BaAg₄Ga₂ [Cmmm] / DFT-r2SCAN / ρλ figure of merit along the worst transport axis: 16.7 ×10⁻¹⁶ Ω m²
Ti₆AuC₄ [Cmcm] / DFT-r2SCAN / ρλ figure of merit along the worst transport axis: 46.9 ×10⁻¹⁶ Ω m²
NbRhPd2 [I4/mmm] / DFT-r2SCAN / ρλ figure of merit along the worst transport axis: 21.5 ×10⁻¹⁶ Ω m²
Ta5MnRu6 [Immm] / DFT-r2SCAN / ρλ figure of merit along the worst transport axis: 15.7 ×10⁻¹⁶ Ω m² / current spin polarization: -18 %
La₄Mg₇Sn₆ [C2/m] / DFT-r2SCAN / ρλ figure of merit along the worst transport axis: 71.1 ×10⁻¹⁶ Ω m² / current spin polarization: 5 %
Ca8Mg2Ag [C2/m] / DFT-r2SCAN / ρλ figure of merit along the worst transport axis: 19.1 ×10⁻¹⁶ Ω m²
TmRu₂Ge₂ [I4/mmm] / DFT-r2SCAN / ρλ figure of merit along the worst transport axis: 18.9 ×10⁻¹⁶ Ω m²
Zr₅SnP₂ [I4/mcm] / DFT-r2SCAN / ρλ figure of merit along the worst transport axis: 22.3 ×10⁻¹⁶ Ω m²
Ba₄Ag₃Au [Pmm2] / DFT-r2SCAN / ρλ figure of merit along the worst transport axis: 35.3 ×10⁻¹⁶ Ω m²
Ti2Pd8As [Immm] / DFT-r2SCAN / ρλ figure of merit along the worst transport axis: 63.6 ×10⁻¹⁶ Ω m²
Sc₃PtAg₂ [P4/mmm] / DFT-r2SCAN / ρλ figure of merit along the worst transport axis: 13.5 ×10⁻¹⁶ Ω m²
La4CoAu [C2/c] / DFT-r2SCAN / ρλ figure of merit along the worst transport axis: 36.5 ×10⁻¹⁶ Ω m²
CaZn2Ga2 [I4/mmm] / DFT-r2SCAN / ρλ figure of merit along the worst transport axis: 13.3 ×10⁻¹⁶ Ω m²
TmMo₆S₈ [R3̄] / DFT-r2SCAN / ρλ figure of merit along the worst transport axis: 101 ×10⁻¹⁶ Ω m²
Ta₂NbBe₉ [R3̄m] / DFT-r2SCAN / ρλ figure of merit along the worst transport axis: 24.0 ×10⁻¹⁶ Ω m²
Fe₂Ni₈Cu [C2/m] / DFT-r2SCAN / ρλ figure of merit along the worst transport axis: 10.7 ×10⁻¹⁶ Ω m² / current spin polarization: 80 %
HfFe₃B₂ [P6/mmm] / DFT-r2SCAN / ρλ figure of merit along the worst transport axis: 13.2 ×10⁻¹⁶ Ω m² / current spin polarization: 17 %
ScMg₂Rh [Cmcm] / DFT-r2SCAN / ρλ figure of merit along the worst transport axis: 16.7 ×10⁻¹⁶ Ω m²
Ca₈Rh₂Ir [Cm] / DFT-r2SCAN / ρλ figure of merit along the worst transport axis: 42.2 ×10⁻¹⁶ Ω m²
MnZn₂ [I4₁/amd] / DFT-r2SCAN / ρλ figure of merit along the worst transport axis: 23.4 ×10⁻¹⁶ Ω m²
SrRu₄Ge₆ [I4̄2m] / DFT-r2SCAN / ρλ figure of merit along the worst transport axis: 113 ×10⁻¹⁶ Ω m²
NiRh2 [Immm] / DFT-r2SCAN / ρλ figure of merit along the worst transport axis: 8.50 ×10⁻¹⁶ Ω m² / current spin polarization: -23 %
Sc₂MgHfRh₄ [R3̄m] / DFT-r2SCAN / ρλ figure of merit along the worst transport axis: 24.5 ×10⁻¹⁶ Ω m²
ZrTiW [Imma] / DFT-r2SCAN / ρλ figure of merit along the worst transport axis: 15.0 ×10⁻¹⁶ Ω m²